First-principles data

* ZrNiAg2 (Pmmn, orthorhombic): r2SCAN ρ 8.91 g/cm^3, cohesive energy of the solid 4.23 eV per atom, DOS at E_F 0.433 per eV per atom
* CsMn2SbBr2 (P63/mmc): r2SCAN ρ 4.22 g/cm^3, E_hull (compound itself excluded from the hull) 146 meV/atom, cohesive energy of the solid 3.01 eV per atom